DFT results

monoclinic BaSrLaTaO6 [Cm] | r2SCAN | CBM effective mass 0.90 m_0
monoclinic ordered Ba2Al0.5In0.5SnAs [Pm] | PBEsol | unit-cell edge length a 8.018 Å | lattice parameter b 4.675 Å | lattice parameter c 9.794 Å | ρ 5.069 g/cc | mean NN distance 2.812 Å | conventional-cell β 105.8 °
Os3Al [Fm-3m] | PET-OMat-S (machine-learned potential) | volume 14 Å³ per atom
trigonal LaHfPO6 [P312], at the lattice parameters of LaHfSbO6 | HSE06 | calculated minimum direct band gap 4.366 eV
RhPtAgAl [F-43m] | PBEsol | D(E) averaged from about 0.2 eV below to about 0.2 eV above EF 0.646 states/eV per atom | average Fermi velocity 4.096 10⁵ m/s
triclinic CoNi2Al8 [P-1] | MACE-MPA-0 (machine-learned potential) | isotropic shear modulus μ (Hill approximation) 50.47 GPa | modulus of elasticity (Hill average) 129.5 GPa | polycrystalline Poisson's ratio ν (Hill average) 0.283 | longitudinal sound speed in the polycrystalline material 6.511 km/s | isotropic aggregate VS 3.582 km/s | θD from elastic constants 481.4 K
tetragonal platinum(II) sulfide, (001)-plane biaxial strain: +1.5% | GW (G₀W₀@PBE) | calculated minimum direct band gap 1.280 eV [measured: unstrained PtS (P42/mmc): optical gap 0.8 eV (298 K)]
C6N4 [P-43m] | r2SCAN+D3(BJ) | isotropic shear modulus μ (Hill approximation) 358.3 GPa | modulus of elasticity (Hill average) 794.9 GPa | energy relative to the P21/c phase -275.0 meV atom⁻¹ | polycrystalline Poisson's ratio ν (Hill average) 0.109 | longitudinal sound speed in the polycrystalline material 15.71 km/s
orthorhombic Cr3Au5 [Cmmm] | r2SCAN (remark: not the ground state) | D(E) averaged from about 0.2 eV below to about 0.2 eV above EF 0.458 states/eV per atom | spin polarization ratio near the Fermi energy 31.58 % | largest atomic spin magnetic moment 3.928 μ_B
LiNi5 [R32] | MACE-MPA-0 (machine-learned potential) | bulk modulus B0 150 GPa
antifluorite magnesium germanide | GW (G₀W₀@PBEsol) | calculated minimum direct band gap 1.768 eV [measured: smallest direct gap 1.64 eV]
orthorhombic CoPtZrSi2 [F222] | HSE06 | calculated band gap 0.0 eV
alpha-manganese sulfate, (001)-plane biaxial strain: -3.6% | r2SCAN (remark: without LO-TO splitting) | highest phonon wavenumber at q = 0 (without LO–TO splitting) 1253 cm⁻¹
MnIr4CuGe2 [P4/mmm] | GAM (remark: not the ground state) | D(E) averaged from about 0.4 eV below to about 0.4 eV above EF 0.321 states/eV per atom | largest atomic spin magnetic moment 3.851 μ_B
orthorhombic SrSnS2 [Pmc21] | PBEsol | bulk modulus B0 44 GPa
rhombohedral GaBN2 [R3m] | PBEsol | isotropic aggregate VS 5.052 km/s | θD from elastic constants 818.1 K
Li2UF8 [I4/mmm] | r2SCAN | volume 12 Å³ per atom
Ta2W3CrN6 [C2/m] | r2SCAN | volume 10 Å³ per atom
rhombohedral LaAu2Sn [R-3m], at the lattice parameters of UAu2Sn | r2SCAN | D(E) averaged from about 0.4 eV below to about 0.4 eV above EF 0.348 states/eV per atom
tetragonal K3Na2AuO2Te [P-4m2], (001)-plane biaxial strain: -1% | r2SCAN+D4 | calculated band gap 1.8 eV
cubic PtCuGaCd [F-43m] | HSE06 | calculated band gap 0.0 eV
cubic Mo3Al [Fm-3m] | PBEsol+SOC | D(E) averaged from about 0.2 eV below to about 0.2 eV above EF 0.811 states/eV per atom
NbSn2SSe5 [P3m1], at 6 GPa | r2SCAN+D3(BJ) | volume 21 Å³ per atom
Sr2ZrTiO6 [P4/mmm] | TASK (remark: doubtful) | directional harmonic mean hole mass ⟨1/mh*⟩⁻¹ 1.338 m_0